DFT results

Formula & Space group & Case & Method & Remark & Result \\
\hline
gas-phase dissociative ionization e⁻ + Ph → C6H4 (SMILES c1ccccc#1) + H⁺ + 2 e⁻ & - & parent molecule: phenyl radical & PBE0-D3(BJ)//ωB97X-D3(BJ) & not checked against measurements & 0 K thermochemical limit for the reaction 17.41 eV \\
gas-phase dissociative electron attachment e⁻ + mmp → CH3OCH2C(CH3)2 + O⁻ & - & parent molecule: 1-methoxy-2-methyl-2-propoxyl radical & PBE0-D3(BJ)//ωB97X-D3(BJ) & not checked against measurements & 0 K thermochemical limit for the reaction 2.56 eV \\
elementary step SiH$_{2}$CH$_{3}$* + * → SiHCH$_{3}$* + H* on Ru(0001) & - & - & harmonic transition-state theory on r2SCAN+rVV10//rev-vdW-DF2 & the same calculation in rev-vdW-DF2 missed its lab check on barriers; a bond is so stretched that an adsorbate may be little more than its pieces & log10 k$_{fwd}$ (s⁻¹) at 200 °C 11.2; log10 k$_{fwd}$ (s⁻¹) at 300 °C 11.5; log10 k$_{fwd}$ (s⁻¹) at 400 °C 11.7; lg(k$_{rev}$/s⁻¹) at 300 °C, site-normalised, unit coverages 10.6 \\
gas-phase ion-pair dissociation e⁻ + CFBr$_{3}$ → CFBr$_{2}$⁺ + Br⁻ + e⁻ & - & - & PBE0-D3(BJ)//ωB97X-D3(BJ) & not checked against measurements & 0 K thermochemical limit for the reaction 7.19 eV \\
aqueous complexation reaction [Co(H$_{2}$O)$_{6}$]³⁺ + Cl⁻ = [CoCl(H$_{2}$O)$_{5}$]²⁺ + H$_{2}$O & - & - & ωB97M-V/C-PCM//B3LYP-D4 with no outer waters & the same calculation in ωB97M-V/SMD missed its lab check & log₁₀ K$_{bind}$ (25 °C) 19.1 \\
aqueous speciation reaction [MoOF$_{3}$(OH)(H$_{2}$O)] + HF = [MoOF$_{4}$(H$_{2}$O)] + H$_{2}$O & - & - & DLPNO-CCSD(T)/CBS//B3LYP-D4 plus ωB97M-V/SMD solvation with no outer waters & not checked against measurements, and ωB97M-V/SMD's mean absolute error on binding constants is 8.1 log units & logarithm of the equilibrium constant (log_10 K) at 25 °C 0.6 \\
OH-terminated a-MoO$_{3}$ (4.1 OH/nm²) as a model for molybdenum native oxide & - & HfCl4 adsorbed on a full inhibitor layer of acetic acid (bound by AcOH + OH* → C2H3O2* + H2O; 4.1 per nm²), 1.46 nm² cell, gas at 10 Pa & transition-state theory on ωB97M-V//r2SCAN+rVV10 & not checked against measurements; a structure isn't fully relaxed; one patch of a glass that a learned potential made; the reference layer relaxed to a lower form; with estimated vibrations & log₁₀ of the equilibrium fractional surface coverage of the undissociated molecule at 250 °C, reactions excluded -1.3 \\
amorphous indium gallium oxide (In:Ga = 1:2 in atomic ratio) with interstitial hydrogen & - & 180-atom sample no. 3 & DD-PBE0 + transition-state theory with r2SCAN prefactors & a learned potential made the glass; the activation energy is too high, to judge by measurements & common logarithm of the defect's diffusion coefficient in cm² s⁻¹, charge state +1, 100 °C -17.0; common logarithm of the defect's diffusion coefficient in cm² s⁻¹, charge state +1, 200 °C -13.6; common logarithm of the defect's diffusion coefficient in cm² s⁻¹, charge state +1, 300 °C -11.4; common logarithm of the defect's diffusion coefficient in cm² s⁻¹, charge state +1, 400 °C -9.9 \\
RhF/Rh(111) & - & - & optB88-vdW//rev-vdW-DF2 & the same calculation in rev-vdW-DF2 missed its lab check & reaction energy of formation from solid rhodium, gaseous HF and gaseous H$_{2}$ 0.92 eV \\
AlH$_{2}$I(ads) → AlHI(ads) + H(ads) on Al-terminated θ-phase CuAl$_{2}$(001) & - & - & harmonic transition-state theory on optB88-vdW//rev-vdW-DF2 & the same calculation in rev-vdW-DF2 missed its lab check on barriers & log10 k$_{fwd}$ (s⁻¹) at 200 °C 9.4; log10 k$_{fwd}$ (s⁻¹) at 300 °C 10.0; log10 k$_{fwd}$ (s⁻¹) at 400 °C 10.5; lg(k$_{rev}$/s⁻¹) at 300 °C, site-normalised, unit coverages 10.6; base-10 logarithm of the reactive sticking coefficient at 300 °C 0.0 \\
acetylacetonate release MoO(acac)* → MoO* + acac* on molybdenum (111) & - & acac: acetylacetonate & harmonic transition-state theory on RPBE//rev-vdW-DF2 & only an estimate, as no saddle converged & log10 k$_{fwd}$ (s⁻¹) at 200 °C 5.9; log10 k$_{fwd}$ (s⁻¹) at 300 °C 7.2; log10 k$_{fwd}$ (s⁻¹) at 400 °C 8.2; lg(k$_{rev}$/s⁻¹) at 300 °C, site-normalised, unit coverages 4.7 \\
zincblende Si$_{0.5}$Ge$_{0.5}$ & - & substitutional Sb on the Si site paired with substitutional P on the Ge site (SbSi–PGe), an ordered alloy, in its lowest form at each charge & DD-r2SCAN & not checked against measurements & trace of the relaxation volume tensor for q = +1, E$_{F}$ at the VBM 10.3 Å3; defect relaxation volume in charge state +1 at E$_{F}$ = E$_{CBM}$ 7.7 Å3; dΔE_f/dε for (001) in-plane biaxial strain (positive in tension), q = +1, ε$_{F}$ = 0 at the VBM -72 meV/%; dE_f/dε for uniaxial stress ∥ [110] (ε > 0 in tension, q = +1, E$_{F}$ = E$_{VBM}$, min. over orientations) -65 meV/%; strain coefficient of the formation energy (tension positive) for uniaxial loading along [110] with free lateral relaxation, most positive over orientations, charge +1, Fermi level at E$_{V}$ -5 meV/% \\
gas-phase reaction BH2Ph → BH2 + Ph & - & - & r2SCAN-D4//PBE0-D3(BJ) & not checked against measurements & bond dissociation energy at 298 K (as an enthalpy) 473.9 kJ mol⁻¹ \\
amorphous In-Zn oxide (In:Zn = 1:3) & - & O atom (bonded to 2 In and 2 Zn; 2.79 Å from the defect) at an O vacancy holding two H (charge +2; as one H on metal and a hydroxyl; the missing O was bonded to 2 In and 2 Zn; nearest metals Zn at 1.8 Å, Zn at 2.3 Å, In at 2.5 Å, In at 2.6 Å and Zn at 2.8 Å) & DFT (r2SCAN) & not checked against measurements; a learned potential made the glass; without the cell's charged background, about 0.2 eV higher per unit of positive charge; with the core hole its sign may differ & initial-state O 1s core-level shift (CLS) from the mean O binding energy in the defect-free film 0.54 eV; O 1s BE shift (initial state only, same atom, defective minus pristine) 0.27 eV \\
InGaZnO4 (R3m) with W on 11.1% of the Ga sites (1.4×10²¹ cm⁻³) & - & crystal with Ga and Zn in separate layers, periodic array of neutral dopants, at the undoped r2SCAN lattice, site symmetry m, no spin-orbit coupling & TASK on r2SCAN geometries & not checked against measurements; another form is close in energy, and other methods may prefer it & penetration of the Fermi level into the rigid conduction band of the undoped host filled with as many electrons 1.249 eV; rigid-band density of states at the Fermi level of the undoped host at the same electron concentration 2.1e+21 per eV per cm³ \\
β-silicon nitride & P6$_{3}$/m, No. 176 & substitutional Hf on the Si site (HfSi), charge -1, spin 1/2, about Cs symmetry, nucleus: N with 3 Si at 1.72 to 1.76 Å, 3.19 Å from the atom with the most spin & PBEsol on HSE06 geometries & - & a$_{iso}$(¹⁴N) 32.2 MHz; b(¹⁴N) in A∥ = a + 2b 1.72 MHz; ¹⁴N nuclear quadrupole coupling constant -1.91 MHz; N↑ − N↓ in the atom's Voronoi cell 0.061 electrons \\
ordered Hf$_{0.5}$Zr$_{0.5}$O$_{2}$ & Pc, No. 7 & substitutional Fe on the Hf site (FeHf), polar orthorhombic phase, Hf and Zr in alternate (001) planes, charge 0, spin 3, about C1 symmetry, nucleus: Zr with 7 O at 2.02 to 2.29 Å, 3.69 Å from the atom with the most spin & PBEsol on HSE06 geometries & not checked against measurements; a lower, rearranged state exists; not a gapped ground state in this method & ⁹¹Zr quadrupole coupling constant C$_{Q}$ 21.4 MHz \\
reaction NiCl2* + Si* → NiCl* + SiCl* on Ni/Si-terminated NiSi(111) & - & - & harmonic transition-state theory on RPBE//rev-vdW-DF2 & - & log10 of the forward rate constant in s⁻¹ at 200 °C, per site at unit coverages 7.7; log10 of the forward rate constant in s⁻¹ at 300 °C, per site at unit coverages 8.6; log10 of the forward rate constant in s⁻¹ at 400 °C, per site at unit coverages 9.2; lg(k$_{rev}$/s⁻¹) at 300 °C, site-normalised, unit coverages 3.7 \\
WOBr + O⁻ channel of DEA to gaseous WO$_{2}$Br & - & - & B2GP-PLYP-D3(BJ)//ωB97X-D3(BJ) & not checked against measurements & 0 K thermochemical limit for the reaction 5.94 eV \\
a-InGaZnO (In:Ga:Zn = 1:1:2) & - & In atom (bonded to 5 O; 3.61 Å from the defect) at interstitial H (charge +1; as a hydroxyl; nearest metals Zn at 2.2 Å, Zn at 2.5 Å, Zn at 2.5 Å, In at 2.7 Å and Zn at 3.1 Å) & DFT (r2SCAN) & such values missed their lab check, which had only other elements; a learned potential made the glass & ¹¹⁵In quadrupolar coupling constant C_Q 162 MHz; asymmetry η$_{Q}$ of the quadrupole coupling tensor 0.75 \\
a-InGaZnO (In:Ga:Zn = 1:3:2) & - & H atom (neighbours Ga at 1.76 Å (which has 4 O), In at 1.94 Å (4 O); nearest O at 2.50 and 2.62 Å; H at 2.20 Å) at an O vacancy holding two H (charge 0; as two H on metals; the missing O was bonded to 2 In and 1 Ga; nearest metals In at 1.8 Å, Ga at 1.8 Å, In at 2.3 Å, Ga at 3.1 Å and Ga at 3.2 Å) & DFT (r2SCAN) & such values missed their lab check, which had only other elements; a learned potential made the glass & ²H quadrupole coupling constant C_Q 0.039 MHz; asymmetry η$_{Q}$ of the quadrupole coupling tensor 0.75 \\
pristine TiN(100) & - & reaction [C4H12NSi]* + Mo(NtBu)2(NMe2)2 → NMe2* + [C4H12NSi]Mo(NtBu)2(NMe2)* (Mo(NtBu)2(NMe2)2 = bis(tert-butylimido)bis(dimethylamido)molybdenum) at a full inhibitor layer of bis(dimethylamino)dimethylsilane (bound by SiMe2(NMe2)2 → SiC4H12N* + C2H6N*; 1.1 per nm²), 1.78 nm² cell, gas at 10 Pa & transition-state theory on rev-vdW-DF2//r2SCAN+rVV10 & not checked against measurements; its electronic state is in doubt; with estimated vibrations & log10(k/s⁻¹) from the adsorbed state at 250 °C -18.7 \\
HCl/Co(0001) & - & - & r2SCAN+rVV10//rev-vdW-DF2 & the same calculation in rev-vdW-DF2 missed its lab check & surface binding energy of the adsorbate, E$_{b}$ (negative if bound) -0.30 eV \\
amorphous hydrogenated silicon carbonitride (a-SiCN:H) containing 39 at.% hydrogen (Si$_{36}$N$_{22}$C$_{28}$H$_{54}$ model) & - & reaction Si-CH3 + HCl → Si-Cl + CH4 of one molecule with one Si-CH3 bond, at one 1.87 Å bond picked for a low transition state, with the attacked Si bonded to 1 N and 3 C, and the leaving C to 3 H and 1 Si at angles of 111°, 111° and 112° to the bond & PBE0-D3(BJ) on r2SCAN+rVV10 geometries & the glass is a bond-switching model & computed supercell bandgap at the Γ point prior to insertion of the molecule 5.39 eV; computed E$_{g}$ (supercell, Γ, pre-reaction complex) 5.40 eV; computed supercell band gap at Γ in the product state 5.37 eV \\